Simulation summary

At the DD-r²SCANH level, AlBN2 (space group #115) (+1% isotropic strain within the (001) plane) shows a computed bandgap energy of 4.79 eV.
At the r2SCAN meta-GGA level, MgZn2SSe2 (space group #156) shows a computed bandgap energy of 0.34 eV.
According to HSE06 hybrid DFT, NbMnFe (space group #74) has a computed bandgap energy of 0.00 eV.
According to DFT (PBEsol), CaZnAl2 (space group #166) has a computed bandgap energy of 0.00 eV.
At the DD-RSH-CAM level, HgBeZn2S2Se2 (space group #3) (strained +3% in shear between [001] and [010]) shows a computed bandgap energy of 2.48 eV.
According to HSE06 hybrid DFT, CdV2Te4 (space group #12) has a computed bandgap energy of 0.00 eV.
At the DFT-LDA level, ScHfTaO6 (space group P42nm) (+4.5% uniaxial strain along [100], other dimensions held) shows a computed bandgap energy of 3.16 eV.
At the HISS level, Hf3S2SeTe3 (space group #146) shows a computed bandgap energy of 0.54 eV.